First-principles data

Q: What does DFT-r2SCAN give for the (100) surface of MgSbSe2Br (C2/m) (13.0 Å film)?
A: The electron affinity is 4.38 eV.

Task: estimate the DFT-PBEsol result for a (010) surface slab of Cs2Se (about 10 Å thick, with K for the outermost Cs).
Answer: electron affinity 1.48 eV

Q: What does rVV10 give for a two-dimensional structure of FePb2C6N6 (P-3, no. 147) (2 layers)?
A: The electron affinity is 1.26 eV.

Q: What does DFT-r2SCAN give for the ordered CdSe0.5Te0.5 (1 1 0) surface (I-42d, no. 122) (6.7 Å film)?
A: The electron affinity is 3.84 eV.

Task: estimate the PBEsol+D3(BJ) result for the (010) surface of Bi5Sb7 (Cm) (13.2 Å film) (remark: doubtful: the cells may differ in a second way, such as a distortion that only some of them made, so their differences needn't come from the stated change).
Answer: electron affinity 4.29 eV

Task: estimate the DFT-HSE06 result for the La2Pt2SbP (11-20) surface (P3m1, no. 156) (8.8 Å film) (remark: doubtful: this k-mesh is coarse for a metal).
Answer: electron affinity 3.51 eV

Task: estimate the DFT-r2SCAN result for the (100) surface of Pb3CdS4 (Imm2) (8.1 Å film).
Answer: electron affinity 3.20 eV

Q: What does HSE06+D3 give for a two-dimensional structure of InSb5Se4Te5 (Cm, no. 8) (1 layer) (remark: doubtful)?
A: The electron affinity is 4.27 eV.

Task: estimate the DFT-HSE06 result for the (11-20) surface of TaAlN2 (P3m1) (6.2 Å film).
Answer: electron affinity 2.81 eV

Task: estimate the DFT-HSE06 result for the Ga2AlSb3 (10-10) surface (P6_3mc, no. 186) (11.2 Å film).
Answer: electron affinity 3.89 eV

Task: estimate the mBEEF result for the (110) surface of Pb2CdSSe2 (I4mm) (11.9 Å film).
Answer: electron affinity 3.89 eV

Q: What does DFT-HSE06 give for the CaTiO3 (10-11) surface (R-3, no. 148) (4.4 Å film)?
A: The electron affinity is 1.03 eV.